Simulation summary

Rh₂NiB₂ [C2/c, monoclinic] by r²SCAN → colour CIELAB (L*) 78, colour CIELAB (a*) -2, colour CIELAB (b*) 7, colour CIELAB (C*) 7
HfThSr₂P₄ [P2/m, monoclinic] by r2SCAN+rVV10 → colour CIELAB (L*) 68, colour CIELAB (a*) -2, colour CIELAB (b*) 10, colour CIELAB (C*) 10
Ag7Zn2GaSn2 [Cmmm] by r²SCAN → colour CIELAB (L*) 90, colour CIELAB (a*) 0.00, colour CIELAB (b*) 6, colour CIELAB (C*) 6
Hf3Cu4Si4 [Immm] by r²SCAN → colour CIELAB (L*) 75, colour CIELAB (a*) -1, colour CIELAB (b*) 4, colour CIELAB (C*) 4
BiInAg₁₄ [P4/mmm, tetragonal] by r²SCAN → colour CIELAB (L*) 92, colour CIELAB (a*) -4, colour CIELAB (b*) 10, colour CIELAB (C*) 11
Al₄GaPd₃La₂ [P4̄m2, tetragonal] by r²SCAN → colour CIELAB (L*) 80, colour CIELAB (a*) -1, colour CIELAB (b*) 5, colour CIELAB (C*) 5
HfAu₃Te₄ [P4̄3m, cubic] by r2SCAN+rVV10 → colour CIELAB (L*) 66, colour CIELAB (a*) -4, colour CIELAB (b*) -1, colour CIELAB (C*) 4
Sr2MgPd3Sb4 [P-4m2] by r²SCAN → colour CIELAB (L*) 60, colour CIELAB (a*) 6, colour CIELAB (b*) -7, colour CIELAB (C*) 9
Au₆Ag₅Ge [Immm, orthorhombic] by r²SCAN → colour CIELAB (L*) 88, colour CIELAB (a*) -1, colour CIELAB (b*) 14, colour CIELAB (C*) 14
Ag₄Te₂S [C2/m, monoclinic] by r²SCAN → colour CIELAB (L*) 69, colour CIELAB (a*) -1, colour CIELAB (b*) 4, colour CIELAB (C*) 4
Pd9Au2Sn [P4/mmm] by r²SCAN → colour CIELAB (L*) 83, colour CIELAB (a*) 2, colour CIELAB (b*) 5, colour CIELAB (C*) 6
BiCaO₃ [R3̄, rhombohedral] by r²SCAN → colour CIELAB (L*) 50, colour CIELAB (a*) -8, colour CIELAB (b*) 0.00, colour CIELAB (C*) 8
Mg2Rh4Zn3 [C2/m] by r²SCAN → colour CIELAB (L*) 81, colour CIELAB (a*) 2, colour CIELAB (b*) 8, colour CIELAB (C*) 8
RuW₄V₅ [P4/mmm, tetragonal] by r²SCAN → colour CIELAB (L*) 80, colour CIELAB (a*) 1, colour CIELAB (b*) 1, colour CIELAB (C*) 1
CuRhCoHf [Pmmm, orthorhombic] by r²SCAN → colour CIELAB (L*) 81, colour CIELAB (a*) -1, colour CIELAB (b*) -1, colour CIELAB (C*) 1
PdRhBaSb₂ [P4/nmm, tetragonal] by r²SCAN → colour CIELAB (L*) 70, colour CIELAB (a*) 4, colour CIELAB (b*) 17, colour CIELAB (C*) 17
IrSrO₃ [C2/c, monoclinic] by r²SCAN → colour CIELAB (L*) 63, colour CIELAB (a*) 1, colour CIELAB (b*) 3, colour CIELAB (C*) 3
AuPd₂Mg [Fm3̄m, cubic] by r²SCAN → colour CIELAB (L*) 80, colour CIELAB (a*) 2, colour CIELAB (b*) 3, colour CIELAB (C*) 4
ZnMoNbTi [P4mm, tetragonal] by r²SCAN → colour CIELAB (L*) 79, colour CIELAB (a*) 2, colour CIELAB (b*) -2, colour CIELAB (C*) 3
AuNb₄C₂S [P6̄m2, hexagonal] by r²SCAN → colour CIELAB (L*) 78, colour CIELAB (a*) 2, colour CIELAB (b*) 4, colour CIELAB (C*) 5
Ir₂DySi₂ [I4/mmm, tetragonal] by r²SCAN → colour CIELAB (L*) 74, colour CIELAB (a*) 4, colour CIELAB (b*) 3, colour CIELAB (C*) 6
CaNbRh [P4/nmm] by r2SCAN+rVV10 → colour CIELAB (L*) 82, colour CIELAB (a*) -4, colour CIELAB (b*) 6, colour CIELAB (C*) 7
Sn₂IrRuSr [P4/nmm, tetragonal] by r²SCAN → colour CIELAB (L*) 81, colour CIELAB (a*) 0.00, colour CIELAB (b*) 8, colour CIELAB (C*) 8
Pd₅Y₄Sr [P4/mmm, tetragonal] by r²SCAN → colour CIELAB (L*) 77, colour CIELAB (a*) 3, colour CIELAB (b*) 18, colour CIELAB (C*) 19
CaGeSi [R3̄m, rhombohedral] by r²SCAN → colour CIELAB (L*) 73, colour CIELAB (a*) -1, colour CIELAB (b*) -5, colour CIELAB (C*) 6
IrNi₃Ca₂Ge₄ [P4̄m2, tetragonal] by r²SCAN → colour CIELAB (L*) 79, colour CIELAB (a*) 1, colour CIELAB (b*) 11, colour CIELAB (C*) 11
InCuNiZr [F4̄3m, cubic] by r²SCAN → colour CIELAB (L*) 70, colour CIELAB (a*) 5, colour CIELAB (b*) -3, colour CIELAB (C*) 5
Zn₂Pd₈Se [P4/mmm, tetragonal] by r²SCAN → colour CIELAB (L*) 83, colour CIELAB (a*) 0.00, colour CIELAB (b*) 3, colour CIELAB (C*) 3
Co₂YAs₂ [I4/mmm, tetragonal] by r²SCAN → colour CIELAB (L*) 73, colour CIELAB (a*) 0.00, colour CIELAB (b*) 2, colour CIELAB (C*) 2
Pd2CuSn [Pmmn] by r²SCAN → colour CIELAB (L*) 75, colour CIELAB (a*) 1, colour CIELAB (b*) 7, colour CIELAB (C*) 7
MnGaGe [I4/mmm] by r²SCAN → colour CIELAB (L*) 74, colour CIELAB (a*) 3, colour CIELAB (b*) 0.00, colour CIELAB (C*) 3
Zn7Ga12Al [R-3] by r²SCAN → colour CIELAB (L*) 94, colour CIELAB (a*) 0.00, colour CIELAB (b*) -1, colour CIELAB (C*) 1